Simulation summary

Within r2SCAN, tetragonal AcC2 [I4/mmm] is found to have a daylight through a 10 nm film of 88 %, a width of hyperbolic range of 0.20 eV and a mean interband ε2 from 800 to 2500 nm of 3.3.
Within r2SCAN, tetragonal K3Ag2MgF9 [P4/mmm] is found to have a daylight through a 10 nm film of 96 %, a width of hyperbolic range of 0.21 eV and a mean interband ε2 from 800 to 2500 nm of 5.5.
Within r2SCAN+rVV10, tetragonal Sr4LaTe5 [I4/mmm] is found to have a daylight through a 10 nm film of 89 %, a width of hyperbolic range of 0.28 eV and a mean interband ε2 from 800 to 2500 nm of 3.6.
rhombohedral Ca3Y3MgSe8 [R-3m] was studied in r2SCAN+rVV10, where its daylight through a 10 nm film equals 91 %, its width of hyperbolic range equals 0.00 eV and its mean interband ε2 from 800 to 2500 nm equals 0.23.
CsV2OS2 [P4/mmm] was studied in r2SCAN, where its daylight through a 10 nm film equals 67 %, its width of hyperbolic range equals 0.42 eV and its mean interband ε2 from 800 to 2500 nm equals 0.01.